When Sr<sub>2</sub>ZrPbO<sub>6</sub> (Pmna) is calculated with TM, the m<sub>e</sub>* is 0.41 mₑ.
We ran GGA-PBEsol on CaFeOTe (Cmcm) (remark: doubtful) and found that its m<sub>e</sub>* is 2.32 mₑ.
We ran MGGAC on MgNa<sub>2</sub>SnS<sub>4</sub> (I-4) (constrained to the MgNa<sub>2</sub>SnSe<sub>4</sub> lattice) and found that its m<sub>e</sub>* is 0.42 mₑ.
We ran GGA-PBEsol on PbMgZnSe<sub>3</sub> (P3m1) and found that its m<sub>e</sub>* is 0.55 mₑ.
When TeO3 (R-3c) (-2.4% uniaxial strain along [0001]) is calculated with r²SCAN, the m<sub>e</sub>* is 0.55 mₑ.
When In2NbVO8 (P2) (on the lattice of In2TaNbO8) is calculated with LDA, the m<sub>e</sub>* is 2.09 mₑ.
We ran GGA-PBEsol on AgF<sub>2</sub>H (R-3m) and found that its m<sub>e</sub>* is 0.55 mₑ.
When NaCaClBr2 (Cmcm) is calculated with GGA-PBEsol, the m<sub>e</sub>* is 0.34 mₑ.
When HfGeO<sub>4</sub> (Cmmm) is calculated with r²SCAN, the m<sub>e</sub>* is 0.37 mₑ.
We ran LDA on H<sub>5</sub>NCl<sub>2</sub> (Imm2) and found that its m<sub>e</sub>* is 0.46 mₑ.
When C<sub>9</sub>Fe<sub>3</sub>O<sub>9</sub>Te<sub>2</sub> (P-1) (pressurized to 0.5 GPa) is calculated with r2SCAN+rVV10 (remark: doubtful), the m<sub>e</sub>* is 4.62 mₑ.
When CsYHgSe<sub>3</sub> (Cmcm) (+1.5% [010] uniaxial strain, lateral dimensions fixed) is calculated with vdW-DF-C09, the m<sub>e</sub>* is 0.22 mₑ.
We ran WC on Pb4CdSe2Te3 (R3m) and found that its m<sub>e</sub>* is 0.16 mₑ.
When Ga<sub>5</sub>H<sub>9</sub> (I4mm) is calculated with r2SCAN+D3(BJ), the m<sub>e</sub>* is 0.37 mₑ.
We ran SCAN+rVV10 on NaBaAgGeS<sub>4</sub> (I-4) and found that its m<sub>e</sub>* is 0.60 mₑ.
We ran MS-PBEl on LiLa<sub>2</sub>O<sub>3</sub>H (Immm) (shear strain of +1.5% between the [100] and [010] directions) and found that its m<sub>e</sub>* is 0.66 mₑ.
We ran rVV10 on C14H14I2N2OZn (P-1) (remark: doubtful) and found that its m<sub>e</sub>* is 6.14 mₑ.
When K<sub>2</sub>AcBiSe<sub>4</sub> (P2/m) is calculated with LAK (remark: doubtful), the m<sub>e</sub>* is 0.33 mₑ.
When BeZn<sub>5</sub>S<sub>4</sub>Te<sub>2</sub> (R3) is calculated with GGA-PBEsol, the m<sub>e</sub>* is 0.20 mₑ.
When CaMgPH (R-3m) is calculated with HSE06, the m<sub>e</sub>* is 0.49 mₑ.
When chalcopyrite AgGaS<sub>2</sub> is calculated with HSE06, the m<sub>e</sub>* is 0.19 mₑ.
When SiF<sub>4</sub> (C2/c) (constrained to the GeF<sub>4</sub> lattice) is calculated with r²SCAN, the m<sub>e</sub>* is 0.63 mₑ.
We ran LDA on In<sub>2</sub>S<sub>3</sub> (R-3c) (remark: doubtful: the gap is so narrow that the bands may be inverted) and found that its m<sub>e</sub>* is 0.06 mₑ.
We ran r²SCAN on Mg<sub>2</sub>BeS<sub>2</sub>Te (Cmc2<sub>1</sub>) (remark: doubtful) and found that its m<sub>e</sub>* is 0.45 mₑ.